Calculated properties

Calculations on Co$_{2}$Ni$_{4}$Si$_{3}$ in Amm2, no. 38 with r2SCAN yield a magnetic moment of 0.0 μB/atom.

Calculations on Sr$_{2}$Sb$_{2}$Te$_{3}$ in C2/c, no. 15 with rev-vdW-DF2 yield a magnetic moment of 0.0 μB/atom.

Calculations on CuInAlTe4 in P21 with r²SCAN+rVV10 yield a magnetic moment of 0.0 μB/atom.

Calculations on Y$_{4}$FeAs$_{4}$O in R$\bar{3}$m, no. 166 with r²SCAN+rVV10 yield a magnetic moment of 0.0 μB/atom.

Calculations on MoMn$_{3}$AlAs$_{4}$ in Pm, no. 6 with r²SCAN+rVV10 (remark: the magnetic order is undecided) yield a magnetic moment of 1.2 μB/atom.

Calculations on NiCoScF$_{7}$ in Cc, no. 9 with r²SCAN+U yield a magnetic moment of 0.0 μB/atom.

With r2SCAN, we obtain for CoGa$_{3}$ in P4$_{2}$/mnm, no. 136 a magnetic moment of 0.0 μB/atom.

With r²SCAN+rVV10, we obtain for TiMo$_{6}$Se$_{8}$ in P$\bar{1}$, no. 2 a magnetic moment of 0.0 μB/atom.

With r2SCAN, we obtain for Ti24CrAl7 in P-6m2 a magnetic moment of 0.0 μB/atom.

Calculations on Cu$_{2}$Ni$_{3}$S$_{4}$ in P$\bar{4}$3m, no. 215 with r²SCAN+rVV10 yield a magnetic moment of 0.1 μB/atom.

Calculations on Fe$_{4}$CoIr$_{3}$ in Im$\bar{3}$m, no. 229 with r2SCAN yield a magnetic moment of 2.2 μB/atom.

Calculations on Co$_{6}$Pd$_{3}$C in Fmmm, no. 69 with r2SCAN (remark: the magnetic order is undecided) yield a magnetic moment of 0.0 μB/atom.

Calculations on Ag2ScSbO5 in P3 with r²SCAN+rVV10 yield a magnetic moment of 0.0 μB/atom.

With PBEsol, we obtain for CrNb$_{6}$O$_{4}$ in P4/mmm, no. 123 (remark: the magnetic order is undecided) a magnetic moment of 0.2 μB/atom.

With r²SCAN+U, we obtain for defect pyrochlore RbFe$_{2}$F$_{6}$ a magnetic moment of 0.0 μB/atom.

Calculations on Mn$_{2}$Pd$_{5}$Au$_{5}$ in C2/m, no. 12 with r2SCAN yield a magnetic moment of 0.8 μB/atom.